Computed values

According to PBE0-1/3, SiGe in P-6m2 (+1% biaxial strain in the (0001) plane, other dimensions held) has a theoretical minimum direct energy gap of 2.130 eV.
At the WC level, Mg2LaZnP3 in P63/mmc shows a theoretical minimum direct energy gap of 1.318 eV.
According to GW (G0W0 from PBE), InScO3 in P63/mmc has a theoretical minimum direct energy gap of 3.589 eV.
At the WC+SOC level, RbIrTe2 in P-3m1 shows a theoretical minimum direct energy gap of 0.844 eV.